When LaLuO₃ (lanthanum lutetium oxide) [P3m1] (+0.75% strain applied along the [112̄0] axis) is calculated with PBE, the E_strain is -0.066 meV atom⁻¹ and the σ_uniaxial (tensile > 0) is -0.105 GPa.
We ran rev-vdW-DF2 on Ge₈SSe₇ [Cm] (+2.4% biaxial strain parallel to (001)) and found that its E_strain is 7.265 meV atom⁻¹ and its mean in-plane stress σ∥ (positive = tensile) is 1.980 GPa.